According to DFT (r2SCAN), Pnma Rh2Si(010) with one adsorbed N atom per cell (80 Å² surface cell) has a mean Rh-N bond length between added atoms and substrate of 1.90 Å.
According to DFT (r2SCAN), a self-supporting film (orientation (10-10), thickness 0.76 nm) of TaN (tantalum nitride) [P-6m2] (6 atomic layers, unlike faces with the top one Ta-terminated) (remark: this method missed its lab check on elements' work functions) has a work function Φ averaged over both faces of 5.39 eV.
At the scalar-relativistic CCSD(T) level, an isolated pair of neutral Be and Xe atoms (lowest electronic state found, classical scattering by the repulsive part of the potential, by centre-of-mass energy) (remark: not checked against measurements; less sure, as one determinant describes the pair poorly) shows an elastic momentum-transfer cross section Qm at 1000 eV of 0.641 Å² and an elastic momentum-transfer cross section Qm at 3000 eV of 0.259 Å².
At the ωB97M-V//ωB97X-D3(BJ) level, the gas-phase dissociative ionization e⁻ + AlMe2(PH3) → AlMe2 + PH3⁺ + 2 e⁻ (remark: not checked against measurements) shows a 0 K thermochemical threshold energy of 10.17 eV.
According to rev-vdW-DF2, ring cleavage of surface-bound cyclo[C(CH3)(O)CHCHCHCH] to give the open-chain species CH3C(O)CHCHCHCH* on Ir(111) has a breaking C–C bond length in the transition state of 2.21 Å, a ν_imag of the transition state (magnitude, slab frozen) of 403 cm^-1, a transition-state net Bader charge of the adsorbate of -0.43 e and an E_ZPE(TS) − E_ZPE(IS) of -0.08 eV.
At the hybrid DFT (HSE06) level, tellurium at the oxygen position in monoclinic hafnium oxide [P2_1/c] (in its lowest form at each charge) (remark: not checked against measurements) shows a (+2/0) charge transition level above the VBM at -1.5% hydrostatic volume change of 2.890 eV, a (+2/0) charge transition level above the VBM at +1.5% hydrostatic volume change of 2.918 eV, a (+2/0) charge transition level above the VBM at -2% biaxial strain in the (001) plane of 3.047 eV, a (+2/0) charge transition level above the VBM at +2% biaxial strain in the (001) plane of 2.822 eV, a thermodynamic transition level ε(+2/0) relative to the valence band maximum, uniaxial stress along [100] giving -1% strain of 2.903 eV and a thermodynamic transition level ε(+2/0) relative to the valence band maximum, uniaxial stress along [100] giving +1% strain of 2.895 eV.
At the PBEsol (partly with r2SCAN force constants) + T-matrix and Boltzmann transport level, a phosphorus interstitial defect in 2H-aluminum nitride (charge -1, no free-carrier scattering, averaged over directions) (remark: the same calculation in r2SCAN missed its lab check on dopants that give free carriers; the defect's scattering is probably a little low) shows a defect concentration at which κ_latt(300 K) is 10% below its defect-free value of 1.5e+18 cm^-3 and a defect concentration at which κ_latt(300 K) is 50% below its defect-free value of 2.4e+19 cm^-3.
According to CCSD(T)//ωB97X-D3(BJ), the gas-phase dissociative electron attachment e⁻ + GeMe2I → GeMeI + CH3⁻ (remark: not checked against measurements) has a 0 K thermochemical threshold energy of 1.69 eV.